Calculations on antimony replacing boron in cubic BAs (#216) (charge +2) with HSE (remark: from a small supercell, whose images affect the defect strongly) yield a separation between the antimony atom and each of its 4 nearest arsenic atoms of 2.44 Å and a spring constant along the Sb–As axis for each of the 4 nearest As atoms of 13.8 eV/Å².